trigonal InSnSb (space group P3m1)
functional: MACE-MPA-0 (machine-learned potential)
volume: 30.1 Å³/atom

cubic VRu3 (space group Pm-3m)
functional: DFT-PBEsol
volume: 13.3 Å³/atom

hexagonal HfAg2 (space group P6/mmm)
functional: DFT-HSE06
elastic Debye temperature: 241.8 K

rhombohedral MgGeN2 (magnesium germanium nitride) (space group R-3m), uniaxial [11-20] strain of +1%
functional: DFT-PBEsol
energy relative to the unstrained cell: 1.082 meV/atom
uniaxial stress, positive in tension: 3.787 GPa

hexagonal Ta2Ti3CN4 (space group P-6m2)
functional: DFT-r2SCAN
net moment: 0.32 μB/atom

orthorhombic In4PAs2Sb (space group Pmm2)
functional: DFT-PBEsol
shear modulus (Hill average): 25.73 GPa
Young's modulus (Hill average): 66.61 GPa
Poisson's ratio (Hill average): 0.294
Vickers hardness (empirical estimate): 3.885 GPa
longitudinal speed of sound in a polycrystal: 4.021 km/s
transverse speed of sound in a polycrystal: 2.170 km/s

Rb3KI4 (space group Cmmm)
functional: TASK
hole mass (harmonic mean over directions): 1.583 m_e

B1 magnesium sulphide
functional: DFT-r2SCAN
density: 2.674 g/cm³
mean distance to the nearest neighbour: 2.596 Å
lattice constant a: 5.193 Å
mean distance from S to its 6 nearest neighbours: 2.596 Å
experimental value: density 2.68 g/cm³ (pycnometry), a = 5.2 Å (cubic, 298 K)

L10 MnPd (space group P4/mmm), uniaxial [001] strain of +3%
functional: HSEsol
net moment: 0.00 μB/atom

tetragonal NaAlSnO4 (space group I-4)
functional: HSEsol
calculated smallest direct gap: 4.973 eV

cubic TiOsCoGa (space group F-43m)
functional: DFT-HSE06
remark: without LO-TO splitting
top optical phonon: 282 cm-1

trigonal Si3C (space group P-3m1)
functional: PET-OMAD-S (machine-learned potential)
remark: without LO-TO splitting
top optical phonon: 737 cm-1